First-principles data

Q: What does ωB97M(2) with measured sublimation enthalpies and rev-vdW-DF2's formation energy of the solid give for the reaction Ti(C6H6)2(g) + 4 SiH2I2(g) → TiSi2(s) + 2 C6H6(g) + 2 SiHI3(g) + 2 H2(g) + 2 HI(g) (remark: the same calculation in ωB97M-V missed its lab check)?
A: The reaction enthalpy at 298 K is -0.78 eV.

Task: estimate the r2SCAN+rVV10 on r2SCAN geometries result for (0001) cleavage of ZnO (zinc oxide) in No. 186 (wurtzite structure, with a stepped cut in a cell of 6.48 × 6.48 Å at 60°) (remark: not checked against measurements; may depend on the slab's thickness).
Answer: relaxed work of separation W_sep for the lowest-energy structure found with r2SCAN (both surfaces combined) 3.45 J/m2

Q: What does r2SCAN give for an O atom (bonded to 3 In; 2.87 Å from the defect) at an O vacancy holding one H (charge +1; as H on metal; the missing O was bonded to 2 In and 2 Zn; nearest metals In at 1.9 Å, Zn at 2.0 Å, Zn at 2.4 Å, In at 2.6 Å and Ga at 3.5 Å) in amorphous In-Ga-Zn-O (In:Ga:Zn = 5:1:3) (remark: not checked against measurements; a learned potential made the glass; without the cell's charged background, about 0.2 eV higher per unit of positive charge; with the core hole its sign may differ)?
A: The initial-state oxygen 1s core-electron binding energy minus its mean value in the film without defects is -0.29 eV and the O 1s binding energy shift in the initial-state approximation, relative to the same atom without the defect is 0.06 eV.

Task: estimate the G0W0@ωB97X-D3(BJ)//ωB97X-D3(BJ) result for gaseous Nb(CF3)Cl4 (name: tetrachloro(trifluoromethyl)niobium) (remark: not checked against measurements).
Answer: electron binding energy of occupied level 7, numbered downward from the highest with degenerate levels taken together 13.6 eV, electron binding energy of occupied level 8, numbered downward from the highest with degenerate levels taken together 13.6 eV, electron binding energy of occupied level 9, numbered downward from the highest with degenerate levels taken together 14.3 eV, electron binding energy of occupied level 10, numbered downward from the highest with degenerate levels taken together 14.7 eV, electron binding energy of occupied level 11, numbered downward from the highest with degenerate levels taken together 15.2 eV and electron binding energy of occupied level 12, numbered downward from the highest with degenerate levels taken together 15.8 eV

Task: estimate the r2SCAN+rVV10//rev-vdW-DF2 result for Al(CH3)Cl2 adsorbed on Al/Cu-terminated η2-CuAl(001) (axes b < c < a) (remark: the same calculation in rev-vdW-DF2 missed its lab check on binding energies).
Answer: Gibbs free energy change on adsorption (harmonic) at 200 °C and 10 Pa -0.90 eV, Gibbs free energy change on adsorption (harmonic) at 300 °C and 10 Pa -0.63 eV and Gibbs free energy change on adsorption (harmonic) at 400 °C and 10 Pa -0.37 eV

Q: What does HSE06 give for the complex formed by Ti replacing Si and O replacing C in 4H-silicon carbide (in its lowest form at each charge) (remark: not checked against measurements)?
A: The hydrostatic strain-induced shift in formation energy for charge state q = +2 at ΔV/V = -1.5%, with E_F at the valence band maximum is 57 meV, the hydrostatic strain-induced shift in formation energy for charge state q = +2 at ΔV/V = +1.5%, with E_F at the valence band maximum is -56 meV, the E_form(ε_biax = -2%) − E_form(ε_biax = 0), (001) plane, q = +2, E_F = E_V is 400 meV, the E_form(ε_biax = +2%) − E_form(ε_biax = 0), (001) plane, q = +2, E_F = E_V is -95 meV, the E_form(ε = -1%) − E_form(ε = 0), uniaxial σ ∥ [100], q = +2, E_F = E_V, lowest-energy orientation is 136 meV and the E_form(ε = +1%) − E_form(ε = 0), uniaxial σ ∥ [100], q = +2, E_F = E_V, lowest-energy orientation is -4 meV.

Task: estimate the r2SCAN result for an O atom (bonded to 3 In and 1 Ga; 3.14 Å from the defect) at an O vacancy (charge 0; the missing O was bonded to 3 In and 1 Ga; nearest metals In at 1.7 Å, In at 2.0 Å, In at 2.4 Å, Ga at 2.4 Å and Ga at 3.4 Å) in amorphous In-Ga oxide (In:Ga = 1:1) (remark: not checked against measurements; a learned potential made the glass; with the core hole its sign may differ).
Answer: initial-state oxygen 1s core-electron binding energy minus its mean value in the film without defects 0.30 eV and O 1s binding energy shift in the initial-state approximation, relative to the same atom without the defect 0.04 eV

Task: estimate the PBEsol on rescaled r2SCAN geometries result for the Ir_Cu + H_i defect complex in Cu (copper) in No. 225 (108-site supercell, 1.69 Å apart, sharing 3 host neighbours, H beside 3 Cu) (remark: not checked against measurements).
Answer: E_b (positive if bound) -0.139 eV

Task: estimate the r2SCAN+rVV10 result for the perovskite modification of LaLuO3 ((111) film at +2% biaxial strain, space group P21/c) (remark: not checked against measurements).
Answer: average length of the bonds to lanthanum 2.494 angstrom, minimum bond length around La 2.377 angstrom, effective coordination number (ECoN) of La 5.8, largest deviation of La from its ideal lattice site 0.30 angstrom, average length of the bonds to lutetium 2.202 angstrom and minimum bond length around Lu 2.178 angstrom

Task: estimate the r2SCAN result for an O atom (bonded to 3 In and 1 Ga; 2.08 Å from the defect) at an O vacancy holding two H (charge +2; as one H on metal and a hydroxyl; the missing O was bonded to 1 In and 2 Ga; nearest metals Ga at 2.0 Å, Ga at 2.1 Å, In at 2.4 Å, In at 3.0 Å and Ga at 3.7 Å) in amorphous In-Ga oxide (In:Ga = 2:1) (remark: not checked against measurements; a learned potential made the glass; without the cell's charged background, about 0.2 eV higher per unit of positive charge; with the core hole its sign may differ).
Answer: initial-state oxygen 1s core-electron binding energy minus its mean value in the film without defects -0.17 eV and O 1s binding energy shift in the initial-state approximation, relative to the same atom without the defect 0.21 eV

Q: What does LDA give for Pca2₁ ZrO2 with Al on 3.12% and V on 3.12% of the cation sites (stress-free, one quasi-random Zr30AlVO64 cell) (remark: not checked against measurements)?
A: The cell parameter a is 5.219 angstrom, the lattice parameter b is 4.997 angstrom and the lattice parameter c is 5.019 angstrom.

Q: What does r2SCAN give for an In atom (bonded to 5 O; 4.00 Å from the defect) at an O vacancy (charge +2; the missing O was bonded to 1 In, 1 Ga and 1 Zn; nearest metals In at 2.3 Å, Zn at 2.7 Å, Zn at 2.7 Å, Ga at 3.2 Å and Ga at 3.4 Å) in amorphous In-Ga-Zn-O (In:Ga:Zn = 4:2:3) (remark: such values missed their lab check, which had only other elements; a learned potential made the glass; includes a lasting rearrangement of the glass)?
A: The ¹¹⁵In quadrupolar coupling constant C_Q is 196 MHz and the η (EFG) is 0.34.

Q: What does r2SCAN+rVV10 give for (Ba, Ta) co-doped monoclinic Hf0.5Zr0.5O2 (P21/c) with 3.12% Ba and 6.25% Ta on the cation sites (stress-free, one quasi-random Zr15Hf14Ta2BaO64 cell) (remark: not checked against measurements)?
A: The direction-averaged optical permittivity is 4.81.

Task: estimate the HISS result for a Ga dangling bond (backed by two As and one O) near the interface of Al2O3 on cation-terminated In0.5Ga0.5As(001) (0.5 Å into the In0.5Ga0.5As from interface 2, the lower cation-terminated (001) face of In0.5Ga0.5As against Al2O3, total charge 0, reaction: Ga-Cl + H2O → Ga-OH + HCl) (remark: one path at one site in one model; not checked against measurements).
Answer: E_rel of the initial state (ref. charge-neutral passivated site alone and free H2O) 0.53 eV, energy at the top of the reaction barrier, taking the isolated uncharged passivated site plus H2O in vacuum as zero 2.20 eV and energy of the reaction end point, taking the isolated charge-neutral passivated site plus H2O(g) as zero 2.10 eV

Q: What does r2SCAN+rVV10 on rev-vdW-DF2 geometries give for an ordered monolayer of the thiol C18H38S (R-SH → RS* + ½ H2, R = octadecyl) on bare WC(0001), ending in W (remark: this kind of calculation missed its lab check)?
A: The energetically most favorable coverage on a per-molecule basis (out of 3.9, 4.55 and 5.47) is 3.90 molecules/nm².

Q: What does HSE06 on r2SCAN geometries give for an O atom (bonded to 1 In, 2 Ga and 1 Zn; 2.63 Å from the defect) at an O vacancy (charge 0; the missing O was bonded to 1 In, 1 Ga and 2 Zn; nearest metals In at 1.5 Å, Zn at 1.8 Å, Ga at 2.0 Å, Zn at 2.5 Å and Ga at 3.6 Å) in amorphous In-Ga-Zn-O (In:Ga:Zn = 1:3:2) (remark: such values missed their lab check; a learned potential made the glass)?
A: The oxygen-17 quadrupolar coupling C_Q is -2.85 MHz.

Task: estimate the LAK on r2SCAN geometries result for an O atom (bonded to 2 Ga and 1 Zn at 1.84 to 1.94 Å) (the 2nd highest in coupling of 3 such) in amorphous Ga-Zn oxide (Ga:Zn = 2:1) (defect-free, quenched sample 5) (remark: such values missed their lab check; a learned potential made the glass).
Answer: oxygen-17 quadrupolar coupling C_Q 4.29 MHz

Q: What does PBEsol ΔSCF on r2SCAN+rVV10 geometries give for a surface Ta atom (bonded to 5 N, and to N of the adsorbate; 0.3 Å below the adsorbate-free surface's top heavy atom) beside intact adsorbed NO on TaN(100) (cubic, clean, distorted) (coverage 0.65 per nm²) (remark: its lab check passed, but had no case like this; the thin slab distorts; the surface is metastable, as it has a lower form; the slab is probably too thin, so it may be 0.4 eV off; its calibration, in a metal, may not carry over; a bond of the surface opens)?
A: The binding energy of the Ta 4f7/2 photoemission line (zero at the Fermi level, calibrated using one measured line) is 23.90 eV.

Task: estimate the PBE0-D3(BJ) on r2SCAN+rVV10 geometries result for one N2 molecule in glassy LaAlO3 (at one cell's bottleneck, centred 1.44 Å from the nearest atom of the undisturbed glass, closest contact N to O 2.56 Å) (remark: not checked against measurements; a learned potential made the glass; bonds of the glass change; what the saddle joins is unconfirmed; the barrier is only a lower bound for its path; a lower path may be missing; the top is approximate, as no saddle converged).
Answer: activation energy for permeation, from the gas phase to the top of the easiest path through the glass 2.92 eV

Q: What does HSE06 give for Ni in an interstitial position in GaAs (gallium arsenide) (in its lowest form at each charge)?
A: The lowest eigenvalue of the elastic dipole tensor in charge state +1, with the Fermi level at the VBM (positive for lattice expansion) is 1.9 eV, the middle eigenvalue of the elastic dipole tensor, charge state +1, E_F at the valence band maximum (positive for lattice expansion) is 4.1 eV and the largest principal elastic dipole component, q = +1, Fermi level referenced to and set at the VBM (positive sign for lattice dilation) is 4.1 eV.

Q: What does rev-vdW-DF2 give for the reaction Sc(Me-amd)2* → Sc(CH3NC(CH3)NCH2)(Me-amd)* + H* on Sc/Si-terminated ScSi(010) (axes c < a < b) (Me-amd: N,N'-dimethylacetamidinate)?
A: The r(C···H) of the scissile bond in the transition structure is 1.68 angstrom, the ν_imag of the transition state (magnitude, slab frozen) is 1005 1/cm, the net adsorbate charge at the transition state from Bader analysis is -1.38 e and the ZPE difference between transition state and initial state is -0.19 eV.

Q: What does transition-state theory with Eckart tunneling on r2SCAN-D4//ωB97X-D3(BJ) give for gas-phase CH3OH activation by Ir(acac)(cod) leading to the oxidative addition product IrH(CH3O)(acac)(cod) (acac: acetylacetonate, cod: 1,5-cyclooctadiene) (remark: the same calculation in ωB97M-V missed its lab check on rates; may be far slower at low pressure)?
A: The log10 of the high-pressure-limit rate constant (cm³ molecule⁻¹ s⁻¹) at 100 °C is -29.4, the log10 of the high-pressure-limit rate constant (cm³ molecule⁻¹ s⁻¹) at 200 °C is -26.4, the log10 of the high-pressure-limit rate constant (cm³ molecule⁻¹ s⁻¹) at 300 °C is -24.4 and the log10 of the high-pressure-limit rate constant (cm³ molecule⁻¹ s⁻¹) at 400 °C is -22.9.

Q: What does HSE06 give for the complex formed by Li replacing Ga and Ca replacing Ga in monoclinic gallium(III) oxide (in its lowest form at each charge) (remark: not checked against measurements)?
A: The double acceptor level (1-/2-) above E_v is 2.19 eV, the pressure coefficient of ε(-1/-2) − E_V is 8 meV/GPa and the pressure coefficient of the depth of the (-1/-2) charge transition level below the conduction band edge is 38 meV/GPa.

Q: What does LC-ωPBE-D3(BJ)/SMD//B3LYP-D4 give for the cleavage by F⁻ with NH4⁺ of the Si–O bond of Si(NH2)3–OSiH3, a silicon oxynitride cluster, in aqueous medium (3 further explicit waters, etchant at 1 mol/L, its parts already together, associative path) (remark: this method missed its lab check; probably overstates the barrier, as another protonated group would leave first)?
A: The largest free energy barrier at 25 °C measured from the reactants or any preceding on- or off-pathway minimum is 66.7 kJ/mol and the per-bond log10 TST rate (rate in s⁻¹) for 1 M preassociated etchant at T = 25 °C is 1.1.